* MgCdZn2S4 [P3m1]: GGA-PBEsol lowest optical phonon at the zone centre (negative if imaginary) 41.54 cm⁻¹, mean electronic relative permittivity 5.593
* rh-In2O3, Si substituting for In, substituted fraction x = 1/12: GGA-PBE (remark: doubtful: it includes the strain energy of another functional's geometry) substitution energy -1.35 eV
* SnSi3Ge4 [P-43m]: GGA-PBE density 4.314 g/cm³, mean distance to the nearest neighbour 2.472 Å, lattice constant a 5.748 Å, mean distance from Si to its 4 nearest neighbours 2.453 Å, mean distance from Sn to its 4 nearest neighbours 2.604 Å
* SrTiO3 [Amm2], neutral O vacancy (site 1 of 2), 40-atom supercell, elemental reference states: rev-vdW-DF2 (remark: doubtful: it includes the strain energy of another functional's geometry) formation energy 5.59 eV
* rocksalt HfN (001) surface, 6.7 Å thick layer: GGA-PBEsol surface energy 1.72 J/m²
* Ti2C [I41/amd], O substituting for C, substituted fraction x = 1/8: GGA-PBEsol substitution energy -3.52 eV
* ordered Ta0.5Nb0.5S2 [P-3m1]: r²SCAN density of states within about 0.4 eV of the Fermi level 0.456 states/eV per atom
* Li2AuSn (110) surface [F-43m], 9.1 Å thick layer: PBE+D3 density of states within about 0.2 eV of the Fermi level 0.338 states/eV per atom
* Zr3Al, (111)-oriented slab, approximately 8 Å thick, with Mg on the outermost Al sites: PBE+rVV10L density of states within about 0.2 eV of the Fermi level 1.576 states/eV per atom
* Bi3SbSeTe5, neutral Te vacancy (site 5 of 5) in a sheet, calculated in a cell of 20 atoms: GGA-PBEsol (remark: doubtful) ionization potential 4.95 eV
* CoNi2Cu2 (110) surface [I4/mmm], 3.5 Å thick layer: GGA-PBEsol mean distance to the nearest neighbour 2.353 Å, distance between the film's outermost nuclei 1.760 Å, shortest distance between two atoms 2.224 Å
* ordered Al0.5Ga0.5Cl3 [C2], ultrathin sheet, layer count 1: PBE+D3(BJ) ionization potential 7.90 eV
* GeSiCSn [R3m], -2% biaxial strain in the (0001) plane, indexed on the ordered cell: GGA-PBE density of states within about 0.4 eV of the Fermi level 0.075 states/eV per atom
* BN, ultrathin sheet: HSE ionization potential 6.59 eV
* GeSiO4 [P21], (100) surface, 13.2 Å film: HSE06@PBE electron affinity 5.37 eV
* Bi2Te2Se [R3m], ultrathin sheet, layer count 1: LDA (remark: doubtful) ionization potential 5.35 eV
* NaLiO8Cl2 [Amm2]: HSE06@PBE computed smallest direct gap 7.806 eV
* α-MgCl2 [R-3m], sheet, 4 layers: r²SCAN computed smallest direct gap 6.566 eV [experiment: bulk MgCl2 (R-3m): band gap 9.2 eV]
* wurtzite GeC [P63mc], neutral C vacancy, Ge-rich case, periodic cell with 48 atoms: r2SCAN+D3(BJ)-ATM (remark: doubtful: it includes the strain energy of another functional's geometry) formation energy 4.03 eV
* Zn3SnTe4 [Pm-3m]: PET-MAD-S 1.6 (machine-learned potential) bulk modulus 55 GPa
* ZnIn2S4, neutral In antisite on the Zn site in a sheet, calculated in a cell of 28 atoms: PW91 (remark: doubtful) work function 5.75 eV
* TaWMo3 [Cm]: GGA-PBEsol formation energy -0.08 eV per atom
* MoSn2S6 [C2/m], ultrathin sheet, layer count 1: rev-vdW-DF2 net magnetic moment 0.10 μB per atom
* Fe2PCl [P4mm], ultrathin sheet, 3 layers thick: LDA (remark: doubtful) cleavage energy 0.44 J/m²